Calculated properties

formula  functional  remark  harmonic ΔG<sub>ads</sub> at 200 °C, 10 Pa [eV]  harmonic ΔG<sub>ads</sub> at 300 °C, 10 Pa [eV]  harmonic ΔG<sub>ads</sub> at 400 °C, 10 Pa [eV]
adsorbed CH<sub>3</sub>CH(CH<sub>3</sub>)NCHCH<sub>3</sub> on the Al/Cu-terminated (001) facet of the η2 phase of CuAl (lattice parameters a > c > b)  rev-vdW-DF2  this method missed its lab check on binding energies  -0.28  0.01  0.31
adsorbed C<sub>2</sub>H<sub>4</sub> on θ-CuAl<sub>2</sub>(101) with mixed Al/Cu termination  r2SCAN+rVV10//rev-vdW-DF2  the same calculation in rev-vdW-DF2 missed its lab check on binding energies  0.57  0.82  1.06
NH<sub>3</sub> on the Al-terminated (100) surface of NiAl  RPBE//rev-vdW-DF2  the same calculation in rev-vdW-DF2 missed its lab check on binding energies  0.21  0.43  0.64
Al(EtCp)I2 adsorbed on Al-terminated Ni2Al3(10-11)  r2SCAN+rVV10//rev-vdW-DF2  the same calculation in rev-vdW-DF2 missed its lab check on binding energies; an adsorbate's ring lies on the surface, and has nearly left its metal; some starts fell apart, so it may be short-lived  -1.48  -1.18  -0.89